First-principles data

- rock-salt EuS (Fm-3m): r2SCAN volumetric mass density 6.03 g/cc, ΔE vs. competing phases -540 meV per atom, E_coh per atom 5.02 eV/atom, DOS at EF 0.33 per eV per atom; vs measured: density = 5.7 g/cm³ (cubic), cohesive energy = 204.8 kcal/mol (298 K)
- Fe4SiO5(PO4)F (C2): r2SCAN+U volumetric mass density 4.01 g/cc, ΔE vs. competing phases 29 meV per atom
- half-Heusler RuTaSb: r2SCAN volumetric mass density 11.51 g/cc, E_coh per atom 6.06 eV/atom
- TlRb5O4 (P-1): r2SCAN volumetric mass density 5.16 g/cc, E_coh per atom 2.91 eV/atom